First-principles data

When rhombohedral copper chromium selenide (CuCrSe2) (R3m, rhombohedral) (under 10 GPa) is calculated with r2SCAN+rVV10, the N(E) within ~0.2 eV of EF is 0.059 states/eV per atom, the spin polarization near the Fermi level is 83.01 % and the largest atomic spin magnetic moment is 2.924 Bohr magnetons.